First-principles data

rev-vdW-DF2 predicts that CH3NCH(ads) on nitrogen-terminated ε-TaN(10-11) has a shortest adsorbate-to-substrate C–Ta bond distance of 2.21 angstrom, a shortest adsorbate-to-substrate N–Ta bond distance of 2.11 angstrom, a C–H bond length in the adsorbate of 1.10 angstrom and a max. C-N bond length (adsorbate) of 1.46 angstrom.

r2SCAN predicts that La-doped monoclinic Hf0.5Zr0.5O2 (P21/c) with La on 6.25% of cation sites and charge-compensating vacancies on 1.56% of O sites (in-plane lattice fixed to the polar phase's (111) plane at 0% biaxial strain, most stable orientation of this phase, one Hf15Zr15La2O63 special quasirandom structure) (remark: not checked against measurements; the monoclinic phase is strongly distorted) has a min(apc, bpc, cpc) of 4.963 angstrom, an intermediate pseudocubic lattice parameter of 5.116 angstrom and a longest pseudocubic lattice constant of 5.310 angstrom.

r²SCAN with HSE06 band edges predicts that the O_{Ge} defect in germanium-I (remark: a charge may not be stable; a further charge may be stable; this method missed its lab check) has a lowest charge state that is stable of -2 e.

rev-vdW-DF2//r²SCAN+rVV10 gives the reaction Ru(tmm)(CO)3 → Ru(tmm)(CO)2* + CO (Ru(tmm)(CO)3 = tricarbonyl(trimethylenemethane)ruthenium) at a full inhibitor layer of acetic acid (bound by AcOH + OH* → C2H3O2* + H2O; 3.9 per nm²) on a-Ta2O5 slab with 4.7 surface OH per nm² (A = 1.27 nm² per cell) (remark: not checked against measurements; an unconfirmed saddle; one patch of a glass that a learned potential made; the reference layer relaxed to a lower form; the slab has a lower form) a saddle-point energy relative to the isolated reactants of 1.15 eV, an activation energy Ea referenced to the adsorbed state of 1.80 eV and a ΔETS = ETS(with inhibitor) − ETS(without inhibitor), best site on each surface of 0.27 eV.

RPBE ΔSCF on r²SCAN+rVV10 geometries predicts that a surface Ir atom (bonded to 9 Ir, and to S of the adsorbate; 0.3 Å above the adsorbate-free surface's top heavy atom) beside reacted SF6 (split into F3S (on Ir) and 3 × F (on Ir)) on Ir(111) (clean surface) (surface coverage 0.98 nm⁻²) (remark: its lab check passed, but had no case like this; other products may be lower) has an Ir 4f7/2 core-electron binding energy (CEBE) from EF on a scale anchored to one measured line of 61.06 eV and an Ir 4f7/2 binding energy shift relative to the substrate peak of 0.25 eV.

r²SCAN-D4//ωB97X-D3(BJ) gives gaseous SiMe3I (name: iodotrimethylsilane) (remark: not checked against measurements; the ion is at best metastable; a dipole-bound anion wouldn't show in this basis) an adiabatic EA (anion relaxes to weakly associated fragments) of -0.05 eV.

ωB97M-V/C-PCM//B3LYP-D4 gives the Si-Si cleavage reaction between F⁻(aq) and the SiH2F-SiH3 cluster model of silicon (3 additional explicit water molecules, 1 M etchant, associative mechanism) (remark: this method missed its lab check; no saddle was found, so a constrained structure stands in for it) a ΔG_TS1 relative to the sum of the isolated reactants (Si–F bond making, T = 25 °C) of 35.4 kJ mol⁻¹ and a free-energy change at 25 °C on going from the isolated reactants to the third transition state (formation of the Si-O bond) of 58.1 kJ mol⁻¹.

LAK on r²SCAN geometries predicts that an H atom (neighbours Zn at 1.67 Å (which has 3 O), In at 1.95 Å (5 O); nearest O at 2.77 and 2.81 Å) at an O vacancy holding one H (charge +1; as H on metal; the missing O was bonded to 2 In and 2 Zn; nearest metals Zn at 1.9 Å, In at 2.1 Å, In at 2.9 Å, Zn at 3.1 Å and Ga at 3.1 Å) in amorphous phase of In-Ga-Zn-O with 3:1:2 cation stoichiometry (remark: such values missed their lab check, which had only other elements; a learned potential made the glass) has a nuclear quadrupole coupling constant C_Q of ²H of 0.059 MHz and an asymmetry parameter η of the electric field gradient tensor of 0.36.

ωB97M-V/SMD//B3LYP-D4 with no outer waters predicts that the aqueous equilibrium [Cu(H2O)6]²⁺ + H3SiO4⁻ ⇌ [Cu(H3SiO4)(H2O)5]⁺ + H2O (ligand, in any protonation state: silicate) (remark: this method missed its lab check; the method's mean absolute error on like measurements is 8.1 log units) has a decadic logarithm of the complexation constant at 25 °C of 12.2 and a standard Gibbs free energy of reaction at 25 °C of -69.8 kJ mol⁻¹.

scalar-relativistic LDA predicts that an isolated pair of neutral Ti and Sn atoms (lowest electronic state found, head-on collision, by centre-of-mass energy) (remark: not checked against measurements) has a distance of closest approach at 1000 eV of 0.605 angstrom and a distance of closest approach at 3000 eV of 0.4195 angstrom.

transition-state theory on PBEsol gives an isolated Rh adatom on Rh(111) with in-surface Ta at a concentration of 1/4 ML (remark: not checked against measurements; the added element's arrangement is assumed) a k_hop per path along the easiest direction (T = 25 °C) of 470 s⁻¹, a k_hop per path along the easiest direction (T = 100 °C) of 42000 s⁻¹, a k_hop per path along the easiest direction (T = 250 °C) of 6.9e+06 s⁻¹ and a k_hop per path along the easiest direction (T = 400 °C) of 1.2e+08 s⁻¹.

optB88-vdW//rev-vdW-DF2 gives the formation of adsorbed EtCp and SiI2 from adsorbed cyclo[C(CH2CH3)(SiI2)CHCHCHCH] on CsCl-type RuSi(110) terminated by both ruthenium and silicon (remark: not checked against measurements) a reaction energy E_rxn, non-interacting separate adsorbates of 0.31 eV.

scalar-relativistic LDA predicts that the S + S system (two neutral atoms in free space) (collision: head-on, energy: CM frame, electronic state: lowest found) (remark: not checked against measurements) has a distance of closest approach at 1 eV of 1.448 angstrom, a distance of closest approach at 3 eV of 1.407 angstrom, a distance of closest approach at 10 eV of 1.308 angstrom, a distance of closest approach at 30 eV of 1.153 angstrom, a distance of closest approach at 100 eV of 0.912 angstrom and a distance of closest approach at 300 eV of 0.648 angstrom.

RPBE on rescaled rev-vdW-DF2 geometries predicts that outward N diffusion at Al3Ta(110) (Al-terminated) (1.4 N atoms/nm², from the most stable subsurface site within 2.15 Å of the surface to the most stable surface site) (remark: not checked against measurements; a lower route may have been missed) has an effective barrier for the overall process, ZPE not included of 0.77 eV.

PBE0-D3(BJ)//ωB97X-D3(BJ) predicts that the GeCl(NH2)2 + Cl⁻ channel of DEA to gaseous GeCl2(NH2)2 (remark: not checked against measurements) has a reaction threshold energy from thermochemistry at 0 K of 0.53 eV.

r2SCAN predicts that near-interface oxygen vacancy in a-SiO2/a-InGaZnO4, structural model 2 (at a depth of 1.2 Å in amorphous InGaZnO4 from interface 1, with 1 In and 2 Zn nearest neighbors) (remark: one site in one model; shallow levels aren't counted; the defect moves or rebonds away from this site; a nearby site is lower; a lower structure may be missing) has a q for E_VBM ≤ EF ≤ E_CBM in a-InGaZnO4 of 2 e.

PBE0-D3(BJ)//ωB97X-D3(BJ) predicts that the gas-phase ion-pair formation e⁻ + MnCp(NH2) → Mn(NH2)⁺ + Cp⁻ + e⁻ (remark: not checked against measurements) has a reaction threshold energy from thermochemistry at 0 K of 8.60 eV.

r²SCAN with HSE06 band edges gives the Cr_{Hf} defect in o-hafnium(IV) oxide (Pca2_1) (best-case growth conditions for incorporation, μ_Cr = -4.49 eV and μ_Hf = -9.15 eV with the elemental standard states as zero) (remark: not checked against measurements) a formation energy E_f of the defect with charge -4 for a Fermi level at the top of the valence band of 19.64 eV and a defect formation energy E^f for a mid-gap Fermi level of 0.41 eV.

transition-state theory on rev-vdW-DF2//r²SCAN+rVV10 predicts that bis(cyclopentadienyl)dimethylhafnium adsorbed on a full inhibitor layer of butylphosphonic acid (bound by BuPO3H2 + OH* → PC4H10O3* + H2O; 3.4 per nm²), less one molecule per cell, on a-SiO2 slab with 4.1 surface OH per nm² (cell footprint 1.45 nm², gas pressure set to 10 Pa) (remark: not checked against measurements; one patch of a glass that a learned potential made; the slab has a lower form; with estimated vibrations) has a log10 of the equilibrium site occupancy (fraction of sites) by the intact molecule at 250 °C, neglecting reactions of -7.4.

ωB97X-D3(BJ) predicts that gaseous InMe(NH2)⁺ (singlet, cation of: amido(methyl)indium) has an In Hirshfeld charge of 0.99 e, a Hirshfeld partial charge on the methyl (Me) ligand of 0.07 e and a total Hirshfeld charge of the coordinated NH2 group of -0.06 e.

r²SCAN-D4//ωB97X-D3(BJ) predicts that the process BiI(g) + e⁻ → Bi(g) + I⁺(g) + 2e⁻ (remark: not checked against measurements) has a reaction threshold energy from thermochemistry at 0 K of 12.58 eV.

TASK gives O vacancy with 2 added F atoms near the amorphous Al2O3/amorphous InGaZn4O7 interface (distance from interface 1 into the amorphous Al2O3: 0.2 Å) (remark: one site in one model; one charge is only metastable; the glass itself may hold the carrier; the same calculation in HSE06 missed its lab check) a (+2/+1) charge transition level above the VBM of amorphous InGaZn4O7 of -0.50 eV and a (+2/0) charge transition level above the VBM of amorphous InGaZn4O7 of -0.22 eV.

harmonic transition-state theory on rev-vdW-DF2 predicts that the elementary step C2H2* → 2CH* on TiN(100) (N/Ti-terminated) (remark: this method missed its lab check on barriers) has a log10 kf(200 °C) in s⁻¹ of -2.2, a log10 kf(300 °C) in s⁻¹ of 0.4, a log10 kf(400 °C) in s⁻¹ of 2.2, a log10 kb (s⁻¹ per site, unit coverages) at 300 °C of 8.9 and a reactive sticking coefficient at 300 °C (log10) of -10.7.

optB88-vdW//rev-vdW-DF2 gives the reaction N2H4* + O* → NH2NH* + OH* on Mo(110) precovered with 10.7 O per nm² (in-plane cell area 1.12 nm²) (remark: the same calculation in rev-vdW-DF2 missed its lab check on clean surfaces' barriers; the layer has a lower arrangement that the search missed; the layer rearranges into a higher form than its reference, and a lower one may exist) an activation energy relative to the separately adsorbed reactants of 1.27 eV, a reverse barrier referenced to the products adsorbed separately of 1.52 eV and an ETS(covered) − ETS(clean), both relative to the gas phase of 0.85 eV.